DFT results

According to DFT (r2SCAN), O at the asymmetric 52.2° grain boundary (3 -4 0)/(2 -11 10) (Σ75) in fcc Cu (lowest-energy solute arrangement identified, 4.17 per nm²) (remark: the solute changed the boundary's structure) has a shortest oxygen-copper distance of 1.90 Å, an avg. Bader charge (O solutes) of -1.11 e and an average Voronoi volume of the O solute atoms of 10.1 Å3.

According to rev-vdW-DF2, an 8-layer stack of MoSe2 in AbA BcB CaC AbA BcB CaC AbA BcB stacking (sites lettered from the bottom, anions in capitals) (remark: not checked against measurements) has a Δz between the facing atomic planes of layers 7 and 8 (bottom layer = 1) of 3.151 Å.

According to optB88-vdW//r2SCAN+rVV10, tricarbonyl(cycloheptatriene)molybdenum adsorbed on a full inhibitor layer of acetic acid (bound by AcOH + OH* → C2H3O2* + H2O; 3.4 per nm²), less one molecule per cell, on OH-terminated amorphous SiO2 (4.1 OH nm⁻²) (lateral cell area: 1.45 nm²) (remark: not checked against measurements; one patch of a glass that a learned potential made; the slab has a lower form) has an adsorption energy for molecular (undissociated) adsorption, negative if favourable of -1.00 eV.

According to harmonic transition-state theory on rev-vdW-DF2, the RuO(C6H6)* fragmentation step giving RuO* + C6H6* on an Ru(0001) slab (remark: this method missed its lab check on barriers) has a log₁₀ of the forward rate constant kf (s⁻¹) at 200 °C of 10.0, a log₁₀ of the forward rate constant kf (s⁻¹) at 300 °C of 10.5, a log₁₀ of the forward rate constant kf (s⁻¹) at 400 °C of 10.9 and a log10 of the reverse rate coefficient in s⁻¹ per surface site at 300 °C, for unit coverages of the reacting species of 5.6.

According to ωB97X-D3(BJ), gaseous AlH2 (name: aluminium dihydride) has a centre-to-ligand Al–H distance of 1.599 Å and an angle H-Al-H of 118 deg.

At the transition-state theory with Eckart tunneling on PBE0-D3(BJ)//ωB97X-D3(BJ) level, the gas-phase reaction Hf(CH3O)3Cp + Si(OH)(NH2)3 → Hf(OSi(NH2)3)(CH3O)3 + CpH (second reactant: a molecular model of a silanol on nitride; surface modeled: silicon nitride) (remark: not checked against measurements; another of the model's groups binds in the highest saddle, which may lie too low) shows a common logarithm of the high-pressure limiting rate coefficient in cm³ molecule⁻¹ s⁻¹ at 100 °C of -18.1, a common logarithm of the high-pressure limiting rate coefficient in cm³ molecule⁻¹ s⁻¹ at 200 °C of -17.9, a common logarithm of the high-pressure limiting rate coefficient in cm³ molecule⁻¹ s⁻¹ at 300 °C of -17.8 and a common logarithm of the high-pressure limiting rate coefficient in cm³ molecule⁻¹ s⁻¹ at 400 °C of -17.7.

According to r2SCAN+rVV10, Ag-doped Cu(111)/bilayer graphene coincidence interface (area per solute 0.66 nm², commensurate at 12:13 surface cells, twist angle of 16.1°, in-plane strains of -1.5% and -1.5% in the graphene) (remark: not checked against measurements; an idealized interface, with no sites tried inside the graphene) has a surface segregation energy E_seg^surf relative to substitution in bulk Cu, solute on the Cu fracture surface (negative if bound) of -0.57 eV.

At the DFT (r2SCAN) level, an O atom (bonded to 1 Ga and 2 Zn; to 1 Ga and 3 Zn without the defect; 2.38 Å from the defect) at an O vacancy (charge 0; the missing O was bonded to 2 Ga and 2 Zn; nearest metals Ga at 1.4 Å, Ga at 1.6 Å, Zn at 2.1 Å, Zn at 2.5 Å and Zn at 3.3 Å) in In-Ga-Zn oxide (amorphous, 1:3:6 metal atomic ratio) (remark: such values missed their lab check; a learned potential made the glass) shows a nuclear quadrupole coupling constant C_Q of ¹⁷O of -1.99 MHz and an EFG tensor asymmetry of 0.81.

At the r2SCAN with semicore states level, an O atom (bonded to 3 In at 2.10 to 2.15 Å) in In-Ga-Zn oxide (amorphous, 3:2:1 metal atomic ratio) (quenched sample no. 2, free of defects) (remark: such values missed their lab check; a learned potential made the glass) shows a nuclear quadrupole coupling constant C_Q of ¹⁷O of 4.60 MHz.

At the PBE0-D3(BJ)//ωB97X-D3(BJ) level, the gas-phase dissociative electron attachment e⁻ + SiMeF → SiMe⁻ + F (remark: not checked against measurements) shows a 0 K thermochemical limit for the reaction of 5.20 eV.

According to hybrid DFT (HSE06), N_O + H near the interface of amorphous HfO2 on amorphous InGaZn4O7 (a-InGaZn4O7 side of interface 1, d = 2.7 Å) (remark: one site in one model; includes a wider rearrangement of the stack; the passivant doesn't stay bonded at the defect; its depth differs with its charge; not checked against measurements) has a detachment energy of hydrogen as a free atom, with the charge state staying at +3 of 3.43 eV and a detachment energy of hydrogen as a free atom, with the charge state staying at +2 of 2.70 eV.

According to r2SCAN + Boltzmann transport with a constant mean free path, TaNi3 (Pmmn) (r2SCAN structure, axes a < c < b) (remark: this method missed its lab check; so anisotropic that a polycrystal's value can lie far from the mean) has a single-band carrier concentration at 295 K from the absolute value of the mean RH of 5.50 ×10²² cm⁻³ and a μH/λ at 295 K (mean free path λ in nm) of 0.840 cm² V⁻¹ s⁻¹.